{"compound": "Mg6CdZnO8", "space_group": "P4/mmm", "system": "neutral Mg vacancy (site 1 of 3), 32-atom cell, from the pure elements", "method": "PW91", "remark": "doubtful: it includes the strain energy of another functional's geometry", "E_f [eV]": 7.37}
{"compound": "β-MoB", "space_group": "Cmcm, no. 63", "system": "neutral vacant B site, 28-atom cell, Mo-rich", "method": "DFT (r2SCAN)", "remark": "doubtful: it includes the strain energy of another functional's geometry", "E_f [eV]": 0.00}
{"compound": "GeSiCSn", "space_group": "P3m1", "system": "neutral Sn-on-Ge antisite, 36-atom cell, from the pure elements", "method": "AM05", "remark": "doubtful: it includes the strain energy of another functional's geometry", "E_f [eV]": 1.04}
{"compound": "SnGe7Si2", "space_group": "Cm", "system": "neutral Ge-on-Si antisite (next to 3 Ge and 1 Sn), 40-atom cell, from the pure elements", "method": "SCAN", "remark": "doubtful: it includes the strain energy of another functional's geometry", "E_f [eV]": -0.17}
{"compound": "SnBiSbSe4", "space_group": "R3m", "system": "neutral Sn-on-Bi antisite, 28-atom cell, from the pure elements", "method": "rev-vdW-DF2", "E_f [eV]": 0.08}
{"compound": "InAlAsBi", "space_group": "Pmm2", "system": "neutral In-on-Al antisite, 32-atom cell, from the pure elements", "method": "DFT (PBEsol)", "E_f [eV]": 0.15}
{"compound": "Ge5Si", "space_group": "P2_1, no. 4", "system": "neutral vacant Ge site (site 2 of 4), 24-atom cell, Ge-rich", "method": "DFT (PBEsol)", "remark": "doubtful", "E_f [eV]": 2.48}
{"compound": "In2GaAlP4", "space_group": "Pmm2, no. 25", "system": "neutral vacant Al site, 32-atom cell, from the pure elements", "method": "MACE-MPA-0 (machine-learned potential)", "E_f [eV]": 3.34}
{"compound": "Mg3H2Cl4", "space_group": "I4/mmm, no. 139", "system": "neutral vacant Mg site (6-fold site), 36-atom cell, from the pure elements", "method": "MACE-MPA-0 (machine-learned potential)", "E_f [eV]": 3.43}
{"compound": "Na2Si2Se5", "space_group": "Cmcm, no. 63", "system": "neutral vacant Si site (site 1 of 2), 36-atom cell, from the pure elements", "method": "PW91", "remark": "doubtful: it includes the strain energy of another functional's geometry", "E_f [eV]": 2.80}
{"compound": "gamma-Sn3N4", "system": "neutral vacant Sn site (6-fold site), 28-atom cell, N-rich", "method": "DFT (PBEsol)", "E_f [eV]": 7.97}
{"compound": "Hf3Zr2N5", "space_group": "R-3m, no. 166", "system": "neutral vacant N site (site 2 of 3), 30-atom cell, from the pure elements", "method": "r2SCAN+SOC", "remark": "doubtful: it includes the strain energy of another functional's geometry", "E_f [eV]": 3.52}